Simulation summary

compound; symmetry; case; method; remark; ρ(300 K) [μΩ·cm]
IrMoZrTi; F-43m; cell parameters taken from TiTaMoIr; DFT (r2SCAN); -; 19.7
V3Zr3N4; R32; -; DFT (r2SCAN); doubtful; 144.1
ZnNiLaGe2; I-4m2; cell parameters taken from LaPdZnGe2; DFT (r2SCAN); -; 38.3
Al2ScSi; I-4m2; -; DFT (PBEsol); -; 12.9